First-principles data

r2SCAN predicts that Ni6Sr3Sb4As2 in No. 71 has a density of states at the Fermi level of 0.51 per eV per atom.
r2SCAN gives IrYP in No. 109 a density of states at the Fermi level of 0.46 per eV per atom.
r2SCAN predicts that Zn2Ag5Ca in No. 71 has a density of states at the Fermi level of 0.33 per eV per atom.
r2SCAN predicts that InPd6NaO8 in No. 200 has a density of states at the Fermi level of 0.15 per eV per atom.
r2SCAN gives IrVTa2 in No. 131 a density of states at the Fermi level of 0.45 per eV per atom.
r2SCAN predicts that Ga4In2Mg3 in No. 15 has a density of states at the Fermi level of 0.35 per eV per atom.
r2SCAN gives Ti10PtSb5 in I422 a density of states at the Fermi level of 0.62 per eV per atom.